Simulation summary

According to DFT-HSE06, a (110) slab of VRhNiZn intermetallic (#99) (5.7 Å slab) has a calculated Eg of 0.00 eV.
According to HSE03, zirconium titanium vanadium selenide (ZrTiVSe6) (#8) has a calculated Eg of 0.00 eV.